compound, space group, system, functional, remark, result
gas-phase electron-impact dissociative ionization e + Nb(NH2)2 → Nb(NH2)⁺ + NH2 + 2e, -, -, CCSD(T)//ωB97X-D3(BJ), not checked against measurements, 0 K thermochemical threshold energy 10.70 eV
polar orthorhombic (Pca21) ZrO2 with Mg on 3.12% of the cation sites and compensating vacancies on 1.56% of the O sites, -, "coherent with the (111) plane of the polar phase at +2% biaxial strain, in its own most stable orientation, one SQS supercell (Zr31MgO63)", r²SCAN, not checked against measurements, relative energy (polar Pca2_1 film = 0) 0.0 meV per formula unit
InGaZnO4 in the amorphous state, -, "In atom (bonded to 6 O at 2.12 to 2.29 Å), non-defective cell, melt-quench realization 4", LAK on r2SCAN geometries, "such values missed their lab check, which had only other elements; a learned potential made the glass", C_Q (e²qQ/h) of ¹¹⁵In 130 MHz
"Si-centred dangling bond with O₂Si back-bonds near the interface of SiO2 on Si(001), model #2", -, "0.9 Å into the amorphous SiO2 from interface 1, total charge 0, reaction: Si• + H2 → Si-H + H", r2SCAN+rVV10 + transition-state theory with a kT/h prefactor, one path at one site in one model; the same calculation in HSE06 missed its lab check, log10(kf/s⁻¹) with zero-point energy correction at 125 °C 2.8; log10(kf/s⁻¹) with zero-point energy correction at 400 °C 7.2
pentatitanium trisilicide (Ti5Si3), P63/mcm, Ta atom occupying a Si lattice site (Ta_Si), RPBE on r2SCAN geometries, not checked against measurements, "Ta impurity formation energy, referenced to bulk Ta and bulk Si 3.46 eV"
the gas-phase reaction PtMe2(tmeda) → PtMe2 + tmeda, -, tmeda: tetramethylethylenediamine, ωB97M(2)//PBE0-D3(BJ), not checked against measurements, bond dissociation enthalpy (BDE) at 298 K 240.3 kJ/mol
amorphous 5:1:3 indium-gallium-zinc oxide, -, "O atom (bonded to 2 In and 1 Ga; 3.18 Å from the defect) at an O vacancy (charge +2; the missing O was bonded to 1 In, 1 Ga and 2 Zn; nearest metals Zn at 2.0 Å, Zn at 2.3 Å, In at 2.6 Å, Ga at 2.9 Å and Ga at 3.2 Å)", LAK on r2SCAN geometries, such values missed their lab check; a learned potential made the glass; includes a lasting rearrangement of the glass, ¹⁷O NMR quadrupolar coupling parameter C_Q 3.52 MHz
"SiN:H (amorphous, H content 20 at.%, model Si44N62H26)", -, "reaction Si-N + CH3OH → Si-OCH3 + H-N of one molecule with one Si-N bond, bond selected as typical, Si–N distance 1.76 Å, first shell of 4 N for the attacked Si and 3 Si for the leaving N, Si–N–Si angles involving the bond 120°, 122°", PBE0-D3(BJ) on r2SCAN+rVV10 geometries, "barely checked against measurements; the glass is a bond-switching model; other bonds change too; probably about 0.2 eV too low, to judge by coupled cluster on molecules; the highest of 2 saddles; the attacked bond doesn't fully break; a higher saddle may lie on the way", barrier to reaction from the molecule's energetically most favourable state beside the bond 2.51 eV
3C-SiC, F-43m, "B on Si's site, 3C polytype, charge 0, spin 1/2, about C3v symmetry, nucleus: C with 1 B at 1.65 Å and 3 Si at 1.91 Å, 3.12 Å from the atom with the most spin, mean of 3 alike", PBEsol on HSE06 geometries, -, isotropic HFCC for ¹³C 6.04 MHz; b(¹³C) (where A∥ = a + 2b) 3.99 MHz; site spin magnetisation (Voronoi-cell integration) 0.036 electrons
amorphous 2:2:1 indium-gallium-zinc oxide, -, "Ga atom (neighbours O at 1.83, 1.86, 1.86 and 1.86 Å; nearest metal Zn at 2.87 Å; 2.44 Å from the defect) at interstitial H (charge +1; as a hydroxyl; nearest metals Ga at 2.4 Å, In at 2.5 Å, Zn at 2.8 Å, Ga at 2.9 Å and In at 3.4 Å)", r²SCAN, "not checked against measurements; a learned potential made the glass; without the cell's charged background, about 0.2 eV higher per unit of positive charge; with the core hole its sign may differ", "initial-state chemical shift of the Ga 1s binding energy from its mean in the defect-free film 0.61 eV; Ga 1s BE shift (initial state only, same atom, defective minus pristine) 0.61 eV"
coherently strained Co on Pd(110), -, -, RPBE, the same calculation in r2SCAN+rVV10 missed its lab check on wetting; the program warned about an electronic state; the slab's magnetism may be an artefact, "formation energy per atom of monolayer 1 relative to the unstrained bulk metal (negative = wetting) 0.35 eV; Δγ = (EML/sub − E_sub − N E_bulk)/A 0.51 J/m^2; mean adatom binding energy in the first ML, gas-phase atom reference (positive = bound) 4.00 eV"
5-layer stack of BN in Ab Bc Ca Bc Cb stacking, -, "stacking sequence read from the bottom up, capital letters denote anions", r2SCAN+rVV10, not checked against measurements, vacuum-aligned VBM at K (upper-side vacuum) -5.974 eV; layer 1 contribution to the VBM (layers counted from the bottom) 100 %; layer 2 contribution to the VBM (layers counted from the bottom) 0.00 %; layer 3 contribution to the VBM (layers counted from the bottom) 0.00 %; layer 4 contribution to the VBM (layers counted from the bottom) 0.00 %; layer 5 contribution to the VBM (layers counted from the bottom) 0.00 %
reaction BCl(NH2)(g) → BCl(g) + NH2(g), -, -, CCSD(T)//ωB97X-D3(BJ), not checked against measurements, BDE at 0 K 3.90 eV
freestanding (210)-oriented antipolar Pbca Hf0.5Zr0.5O2 thin film with a thickness of 5 cation layers, -, "orientation given in the axes of a 10.0 × 5.2 × 5.1 Å cell, Hf planes alternating with Zr planes, both faces clean", r2SCAN+rVV10, not checked against measurements, "magnitude of the lateral cation–anion polar displacement at the film's mid-thickness 0.023 Å; abs. OOP polar displacement, cations vs. anions, film center 0.002 Å"
pristine m-HfO2(-111), -, "ordered monolayer of the carboxylic acid C11H5F17O2 (R-COOH → RCOO* + H*, R = 1H,1H,2H,2H-perfluorodecyl, H* on a surface anion), molecules packed at 3.44 per nm², 3 to a cell", BEEF-vdW on rev-vdW-DF2 geometries, not checked against measurements, energy change per molecule on reaction of the gas with the uncoated surface (negative if energy is released) -2.74 eV
α-cristobalite SiO2(101) surface with 4.9 single silanol groups per nm², -, "Si atom (in C2H8NSi; bonded to 2 H and N, and to O of the surface) of the adsorbed product of the step O-SiH2(NEt2)* → O-SiH2(NHEt)* + CH2=CH2 (earlier: SiH2(NEt2)2 binds at O-H and loses NEt2 as HNEt2), areal coverage of 0.61 per square nanometer", r2SCAN ΔSCF on r2SCAN+rVV10 geometries, not checked against measurements; the product may have lower forms, core-level Si 2p3/2 binding-energy shift (relative to Si bonded to 2 H and 2 N in gaseous SiH2(NEt2)2) 1.37 eV; initial-state part of the Si 2p3/2 shift (relative to Si bonded to 2 H and 2 N in gaseous SiH2(NEt2)2) 1.58 eV; final-state (screening) part of the Si 2p3/2 shift (relative to Si bonded to 2 H and 2 N in gaseous SiH2(NEt2)2) -0.21 eV
interstitial Mg in organosilicate glass (SiCOH) with a CH3/Si ratio of 2/3, -, "charge state 0, averaged over the lowest-energy site in each cell", r²SCAN, this method missed its lab check; the glass is a bond-switching model, minimum interatomic distance to Mg 1.79 Å
porous organosilicate glass (SiCOH) with a CH3:Si ratio of 2:3 (Si27C18O45H54 model), -, "reaction Si-O + H2 → Si-H + H-O of one molecule with one Si-O bond, minimum over the sampled bonds of this type", PBE0-D3(BJ) on r2SCAN+rVV10 geometries, "barely checked against measurements; the glass is a bond-switching model; probably about 0.2 eV too low, to judge by coupled cluster on molecules", energy of the activated complex relative to the free gas and the bare glass 2.45 eV
low-k organosilicate glass (SiCOH) with a 1:1 CH3:Si ratio (Si22C22O33H66 supercell), -, "reaction Si-CH3 + NH3 → Si-NH2 + CH4 of one molecule with one Si-CH3 bond, for a single bond of 1.85 Å chosen as representative, the attacked Si having 3 O and 1 C nearest neighbours and the leaving C having 3 H and 1 Si at 110°, 111° and 112° to the bond, before the molecule is introduced", r2SCAN+rVV10, the glass is a bond-switching model, partial charge of the attacked silicon from Bader analysis 3.16 e; QTAIM charge of the leaving C atom -0.76 e
O2_i molecule in a-In-Ga-Zn-O at an In:Ga:Zn atomic ratio of 3:1:2, -, "charge -1, as a superoxide ion, with O bonded to Zn at 1.94 Å, and O bonded to Zn at 2.03 Å, Zn at 2.14 Å", r²SCAN, a learned potential made the glass, "distance between the two bonded oxygen atoms 1.337 Å; highest defect-mode frequency in the harmonic, fixed-host approximation 1106 cm⁻¹; Bader charge averaged over those O atoms -0.43 e"
Si-O bond breaking by H3PO4 in the water-solvated Si(CH3)2(OH)-OSi(OH)3 cluster model of a low-permittivity organosilicate, -, "1 M etchant, +3 explicit H2O, direct reaction, no adduct formed", ωB97M-V/C-PCM//B3LYP-D4, this method missed its lab check; the change with temperature is unreliable, log10(k_Eyring/s⁻¹) per bond at 80 °C with 1 mol/L etchant -3.0; log10(k_Eyring/s⁻¹) per bond at 160 °C with 1 mol/L etchant -2.1
freestanding (100)-oriented monoclinic ZrO2 (P21/c) thin film with a thickness of 6 cation layers, -, 1 NH3 adsorbed on each surface per 28 Å² cell, r2SCAN on r2SCAN+rVV10 geometries, not checked against measurements; sensitive to the arrangement of H, absolute vacuum-level difference between the two surfaces 0.00 eV
"native oxide of tungsten, modeled as amorphous WO3 with 4.1 OH per nm²", -, "tetrakis(dimethylamido)hafnium adsorbed on a full inhibitor layer of trimethoxy(propyl)silane (bound by Si(nPr)(OMe)3 + H* → SiC5H13O2* + CH4O; 2.0 per nm²), less one molecule per cell,, 1.46 nm² periodic slab model", transition-state theory on rev-vdW-DF2//r2SCAN+rVV10, not checked against measurements; one patch of a glass that a learned potential made; with estimated vibrations, Arrhenius activation energy for molecular desorption (250 °C) 0.90 eV; log10 k_des (k_des in s⁻¹) for desorption of the intact molecule at 150 °C 8.4; log10 k_des (k_des in s⁻¹) for desorption of the intact molecule at 250 °C 10.5; log10 k_des (k_des in s⁻¹) for desorption of the intact molecule at 350 °C 11.8
"palladium (110) surface, bare before adsorption, with 4.7 × 10¹⁴ Cl atoms/cm² adsorbed", -, "removal of one surface atom as PdCl2(g), in-plane supercell area: 0.86 nm2", rev-vdW-DF2//r2SCAN+rVV10, not checked against measurements; an upper bound; its electronic state is in doubt; r2SCAN+rVV10's magnetism here may be an artefact, "ΔE_removal at the most favorable site found, with any ligands drawn from the surface 4.96 eV"